Simulation summary

Formula	Symmetry	Method	Remark	Result
Sr2ScBiO6	R-3	hybrid DFT (HSE06)	doubtful	hole conductivity effective mass (directional harmonic mean) 1.149 m₀
Pb2CaSrTeSe2S	Pm	DFT-PBEsol	-	hole conductivity effective mass (directional harmonic mean) 0.323 m₀; Voigt–Reuss–Hill shear modulus 26.81 GPa; isotropic Young's modulus in the Voigt–Reuss–Hill (VRH) scheme 67.92 GPa; highest Gamma-point phonon wavenumber of the calculated cell 202.3 cm-1; mixing energy relative to SrCaPb2TeS3 and SrCaPb2TeSe3 in the Pm structure -12.90 meV per atom; VRH Poisson's ratio 0.267
Al5P4As	I-4	HLE16	-	hole conductivity effective mass (directional harmonic mean) 0.392 m₀
Ba2RhTaO6	Fm-3m	DFT-PBEsol	doubtful	hole conductivity effective mass (directional harmonic mean) 2.009 m₀